{"compound": "amorphous Ga-Zn mixed oxide with a molar Ga-to-Zn ratio of 1:1", "system": "Zn atom (bonded to 4 O; 3.79 Å from the defect) at interstitial H (charge +1; as a hydroxyl; nearest metals Zn at 2.2 Å, Ga at 2.3 Å, Zn at 2.4 Å, Zn at 2.6 Å and Ga at 2.6 Å)", "method": "HSE06 on r2SCAN geometries", "remark": "such values missed their lab check; a learned potential made the glass", "C_Q(⁶⁷Zn) [MHz]": 14.0}
{"compound": "amorphous Ga-Zn mixed oxide with a molar Ga-to-Zn ratio of 1:5", "system": "Zn atom (bonded to 4 O; 3.06 Å from the defect) at interstitial H (charge +1; as a hydroxyl; nearest metals Zn at 2.3 Å, Zn at 2.3 Å, Zn at 2.5 Å, Zn at 2.6 Å and Zn at 2.6 Å)", "method": "HSE06 on r2SCAN geometries", "remark": "such values missed their lab check; a learned potential made the glass", "C_Q(⁶⁷Zn) [MHz]": 16.2}
{"compound": "amorphous indium gallium zinc oxide with an atomic ratio of In:Ga:Zn = 3:2:1", "system": "Zn atom (bonded to 4 O; 2.51 Å from the defect) at an O vacancy with one H 2.8 Å away (charge -1; as H on metal; the missing O was bonded to 4 In; the metals nearest to the vacant site are In at 1.7 Å, In at 2.0 Å, In at 2.2 Å, In at 2.4 Å and Ga at 3.4 Å)", "method": "LAK on r2SCAN geometries", "remark": "such values missed their lab check; a learned potential made the glass; it may ionize in a larger cell; metals trap two of the electrons, and in HSE06 such forms are almost never as stable as charge +1", "C_Q(⁶⁷Zn) [MHz]": 32.0}
{"compound": "amorphous indium gallium zinc oxide with an atomic ratio of In:Ga:Zn = 1:3:6", "system": "Zn atom (bonded to 4 O; 2.62 Å from the defect) at an O vacancy holding two H (charge +2; as one H on metal and a hydroxyl; the missing O was bonded to 4 Zn; nearest metals Zn at 1.8 Å, Zn at 2.1 Å, Zn at 2.7 Å, Zn at 2.9 Å and Ga at 3.5 Å)", "method": "LAK on r2SCAN geometries", "remark": "such values missed their lab check; a learned potential made the glass", "C_Q(⁶⁷Zn) [MHz]": -37.3}
{"compound": "amorphous indium gallium zinc oxide with an atomic ratio of In:Ga:Zn = 2:1:3", "system": "Zn atom (bonded to 4 O; 3.61 Å from the defect) at interstitial H (charge -1; as a hydroxyl; nearest metals Zn at 2.6 Å, Zn at 2.6 Å, In at 2.6 Å, In at 2.8 Å and In at 2.8 Å)", "method": "HSE06 on r2SCAN geometries", "remark": "such values missed their lab check; a learned potential made the glass; it may ionize in a larger cell; metals trap two of the electrons, and in HSE06 such forms are almost never as stable as charge +1; includes a lasting rearrangement of the glass", "C_Q(⁶⁷Zn) [MHz]": 24.9}
{"compound": "amorphous In-Zn mixed oxide with a molar In-to-Zn ratio of 1:5", "system": "Zn atom (bonded to 4 O; 3.86 Å from the defect) at an O vacancy holding one H (charge +1; as H on metal; the missing O was bonded to 4 Zn; nearest metals Zn at 1.9 Å, Zn at 1.9 Å, Zn at 2.1 Å, Zn at 2.6 Å and Zn at 3.2 Å)", "method": "HSE06 on r2SCAN geometries", "remark": "such values missed their lab check; a learned potential made the glass", "C_Q(⁶⁷Zn) [MHz]": -25.6}
{"compound": "amorphous In-Zn oxide (In:Zn = 1:2)", "system": "Zn atom (bonded to 4 O; 3.92 Å from the defect) at interstitial H (charge +1; as a hydroxyl; nearest metals Zn at 2.4 Å, Zn at 2.5 Å, Zn at 2.6 Å, In at 2.7 Å and Zn at 3.0 Å)", "method": "LAK on r2SCAN geometries", "remark": "such values missed their lab check; a learned potential made the glass", "C_Q(⁶⁷Zn) [MHz]": -17.9}
{"compound": "amorphous In-Zn mixed oxide with a molar In-to-Zn ratio of 2:1", "system": "Zn atom (bonded to 5 O; 2.36 Å from the defect) at interstitial H (charge -1; as a hydroxyl; nearest metals Zn at 2.1 Å, Zn at 2.4 Å, In at 2.7 Å, In at 2.8 Å and In at 2.9 Å)", "method": "DFT (r2SCAN)", "remark": "such values missed their lab check; a learned potential made the glass; it may ionize in a larger cell; metals trap two of the electrons, and in HSE06 such forms are almost never as stable as charge +1", "C_Q(⁶⁷Zn) [MHz]": 20.1, "quadrupole asymmetry parameter η": 0.26}
{"compound": "amorphous In-Ga-Zn oxide (In:Ga:Zn = 2:1:2)", "system": "Zn atom (neighbours O at 1.90, 1.96, 2.03 and 2.08 Å; nearest metal Zn at 2.68 Å; 3.79 Å from the defect) at interstitial H (charge +1; as a hydroxyl; nearest metals Zn at 2.4 Å, Zn at 2.5 Å, Zn at 2.5 Å, In at 2.6 Å and In at 3.0 Å)", "method": "LAK on r2SCAN geometries", "remark": "such values missed their lab check; a learned potential made the glass; includes a lasting rearrangement of the glass", "C_Q(⁶⁷Zn) [MHz]": 17.9, "quadrupole asymmetry parameter η": 0.83}
{"compound": "amorphous Ga-Zn mixed oxide with a molar Ga-to-Zn ratio of 2:1", "system": "Zn atom (bonded to 4 O; 3.85 Å from the defect) at an O vacancy (charge +2; the missing O was bonded to 2 Ga and 1 Zn; nearest metals Zn at 1.9 Å, Ga at 2.5 Å, Ga at 2.8 Å, Ga at 2.8 Å and Ga at 3.2 Å)", "method": "LAK on r2SCAN geometries", "remark": "such values missed their lab check; a learned potential made the glass", "C_Q(⁶⁷Zn) [MHz]": -23.0}
{"compound": "amorphous In-Zn oxide (In:Zn = 1:3)", "system": "Zn atom (bonded to 4 O; 2.12 Å from the defect) at an O vacancy (charge 0; the missing O was bonded to 4 Zn; nearest metals Zn at 1.6 Å, Zn at 1.8 Å, Zn at 1.9 Å, Zn at 2.1 Å and Zn at 3.5 Å)", "method": "LAK on r2SCAN geometries", "remark": "such values missed their lab check; a learned potential made the glass", "C_Q(⁶⁷Zn) [MHz]": 19.6}
{"compound": "amorphous indium gallium zinc oxide with an atomic ratio of In:Ga:Zn = 5:1:3", "system": "Zn atom (bonded to 4 O; 3.94 Å from the defect) at an O vacancy holding one H (charge +1; as H on metal; the missing O was bonded to 1 In, 1 Ga and 1 Zn; nearest metals Ga at 1.7 Å, Zn at 1.8 Å, In at 2.3 Å, Zn at 3.4 Å and In at 3.5 Å)", "method": "DFT (r2SCAN)", "remark": "such values missed their lab check; a learned potential made the glass", "C_Q(⁶⁷Zn) [MHz]": -22.1, "quadrupole asymmetry parameter η": 0.74}